Simulation summary

| compound | space group | theory | result |
|---|---|---|---|
| TbFe3(BO3)4 | R32 | r²SCAN+U | incompressibility 183 GPa |
| rhombohedral AlPd | - | DFT (r2SCAN) | Pd 4d orbital occupancy per atom 9.3; E_F-referenced center of mass of the occupied Pd 4d partial DOS -4.29 eV; Al 3p orbital occupancy per atom 2.1; E_F-referenced center of mass of the occupied Al 3p partial DOS -4.45 eV |
| K₂LiAlBi₂ intermetallic | Ibam | r²SCAN+SOC | r2SCAN gap with SOC 0.63 eV |
| Pt | P6₃/mmc | DFT (r2SCAN) | ε″ (interband, 3 eV) 12; ε″ (interband, 5 eV) 4.6 |
| NaCaPuF₆ (sodium calcium plutonium fluoride) | P3 | r²SCAN+U | hull distance 5 meV per atom; ρ 5.98 g cm⁻³ |
| Rb3H3As2O8 | P1 | r²SCAN+SOC | r2SCAN gap with SOC 4.62 eV |
| Ga₂SnF₈ (gallium tin fluoride) | P3̄m1 | DFT (r2SCAN) | hole effective mass in the ab plane 7.7 m0; effective hole mass along the crystallographic c axis 1.2 m0 |
| CoPdP2O7 | C2 | hybrid DFT (HSE06) | maximum absolute local magnetic moment on Co (atomic-sphere integration) 2.60 μ_B |